First-principles data

r²SCAN run on GaAl3As3Bi [R3m] finished: lowest ω_opt(Γ) (< 0 if imaginary) = 68.48 1/cm, mean phonon thermal conductivity κph at a temperature of 300 K = 25.71 W m⁻¹ K⁻¹, phonon thermal conductivity κph in the plane normal to c at room temperature = 25.05 W m⁻¹ K⁻¹, lattice thermal conductivity in the c direction at room temperature = 27.03 W m⁻¹ K⁻¹, orientation-averaged phonon thermal conductivity at room temperature for isotopically pure material = 25.86 W m⁻¹ K⁻¹
r²SCAN run on Ag4Au2TaNbS8 [P-4m2], (001) biaxial strain, ε = -3% finished: calculated smallest valence-to-conduction band gap at the same k-point = 1.860 eV
MN15-L run on ScHfRhZn [P4mm] finished: calculated band gap Eg = 0.0 eV
r²SCAN run on Zn5S4Te [R3m], under 3 GPa (remark: without LO-TO splitting) finished: maximum zone-center phonon frequency (no LO-TO splitting) = 356 1/cm
GGA-PBEsol run on Cd3Hg2Zn3S8 [P3m1], -3% biaxial strain in the (0001) plane finished: E(ε) − E(0) = 13.41 meV atom⁻¹, mean in-plane normal stress in the tension-positive convention = -3.215 GPa
MACE-MPA-0 (machine-learned potential) run on ZnAg6Al [P-6m2] finished: bulk modulus B = 83 GPa
r²SCAN run on SmLa2O4Br [P4/mmm] finished: atomic volume = 19 Å3/atom
MS-B86bl run on Ta3Nb4 [I4/mmm], -2.4% equibiaxial strain in (001), other strain components zero finished: calculated band gap Eg = 0.0 eV
r2SCAN+SOC run on TiNb2Ru3 [P4/mmm] finished: atomic volume = 15 Å3/atom
r²SCAN run on Na2GeMoN4 [I-4], uniaxial [001] strain of -0.8% finished: lowest ω_opt(Γ) (< 0 if imaginary) = 126.7 1/cm, average high-frequency dielectric constant = 5.219, orientationally averaged refractive index in the long-wavelength limit = 2.284, optical anisotropy Δn (ne − no) = 0.015
GGA-PBEsol run on Nb8AsP7 [Cmm2], (010) biaxial strain, ε = +1.6% finished: average DOS within approximately ±0.4 eV of the Fermi level = 0.271 states/eV per atom, E(ε) − E(0) = 7.938 meV atom⁻¹, mean in-plane normal stress in the tension-positive convention = 4.820 GPa
M06-SX run on Mg4Bi2AsPO12 [Amm2], at 6 GPa finished: calculated smallest valence-to-conduction band gap at the same k-point = 5.460 eV